{"formula": "Si(111)-CH₃ with 100 % atop coverage of the top Si atoms", "case": "one impact of a neutral 50 eV Ar atom, incident along the normal, on a line that passes 1.03 Å from H 2.3 Å above the top and 1.30 Å from H 2.3 Å above the top, slab at 0 K, at the moment of the greatest force on the projectile", "xc": "r2SCAN+rVV10 on r2SCAN geometries", "remark": "not checked against measurements; one trajectory, not a mean", "PE vs. resting slab + distant projectile [eV]": 28.05}